First-principles data

crystal; system; functional; remark; result
SiO2 on Si(001), model 2; Si dangling bond (backed by three Si, a model of the Pb1 centre) with added F near the interface, at a depth of 1.1 Å in the Si from interface 2; HISS; "one site in one model; the site was built around H, so may be tight; a lower structure may be missing; not checked against measurements"; "binding energy (positive if bound) relative to a free F atom (charge 0 before and after) 5.51 eV; binding energy (positive if bound) relative to a free F atom (Fermi level at the VBM of Si) 5.36 eV; binding energy (positive if bound) relative to a free F atom (Fermi level at mid-gap of Si) 5.51 eV; binding energy (positive if bound) relative to a free F atom (Fermi level at the CBM of Si) 5.51 eV"
carbon substituting for oxygen together with added fluorine near the amorphous HfO2/amorphous In2O3 interface; within non-crystalline In2O3, 2.3 Å from interface no. 1; HISS; "one site in one model; includes a wider rearrangement of the stack; a lower state of another sort isn't counted; an unsure charge correction; not checked against measurements"; "binding energy (positive if bound) relative to a free F atom (Fermi level at the VBM of amorphous In2O3) 1.28 eV; binding energy (positive if bound) relative to a free F atom (Fermi level at mid-gap of amorphous In2O3) 2.76 eV; binding energy (positive if bound) relative to a free F atom (Fermi level at the CBM of amorphous In2O3) 4.24 eV"